{"compound": "Ba2Fe4S3Se3", "space_group": "Amm2", "method": "PBEsol", "remark": "doubtful", "formation energy [eV/atom]": -0.93}
{"compound": "Mn4InAlB4", "space_group": "Cmmm", "method": "r2SCAN", "density [g/cm³]": 6.362, "mean distance to the nearest neighbour [Å]": 2.063, "lattice constant a [Å]": 2.999, "lattice constant b [Å]": 11.60, "lattice constant c [Å]": 6.077, "mean distance from the Mn site to its 6 nearest neighbours [Å]": 2.233}
{"compound": "W2TiVO8", "space_group": "Pmmm", "system": "+1.8% shear strain between [010] and [001]", "method": "PBE", "mean distance to the nearest neighbour [Å]": 1.981, "shortest distance from V to its first shell of neighbours [Å]": 1.987, "longest distance from V to its first shell of neighbours [Å]": 1.994}
{"compound": "Ni3Fe", "space_group": "R-3m", "system": "+1% uniaxial strain along [11-20]", "method": "EAM (force field)", "energy relative to the unstrained cell [meV/atom]": 0.559, "uniaxial stress, positive in tension [GPa]": 1.600}
{"compound": "pyrophanite (manganese metatitanate)", "space_group": "R-3", "method": "MS2", "magnetic moment [μB/atom]": 0.00}
{"compound": "YInGa2Al2P6", "space_group": "Cm", "method": "MACE-MPA-0 (machine-learned potential)", "formation energy [eV/atom]": -0.50}
{"compound": "ScAuGe", "space_group": "P63mc", "system": "at 10 GPa", "method": "PBE+SOC", "remark": "doubtful", "density of states within about 0.2 eV of the Fermi level [states/eV per atom]": 0.187}
{"compound": "LaLuV2O8", "space_group": "I-4m2", "method": "PET-MAD-S 1.6 (machine-learned potential)", "remark": "without LO-TO splitting", "highest zone-center phonon [cm-1]": 865}
{"compound": "Sn3GeO8", "space_group": "Immm", "method": "HSE06@PBE", "calculated band gap [eV]": 2.72}
{"compound": "Ti2SiGe", "space_group": "Pmmm", "system": "+4.5% shear strain between [010] and [001]", "method": "r2SCAN", "density of states within about 0.2 eV of the Fermi level [states/eV per atom]": 0.515, "energy relative to the unstrained cell [meV/atom]": -1.302, "shear stress [GPa]": -0.349}
{"compound": "BiSb5Se3Te6", "system": "2D sheet, -0.75% uniaxial strain along a shortest lattice vector", "method": "PBEsol", "electron effective mass [m_e]": 0.09}
{"compound": "Cd2SSe", "space_group": "R3m", "system": "+1.5% biaxial strain in the (0001) plane", "method": "r2SCAN", "volume [Å³/atom]": 27.4}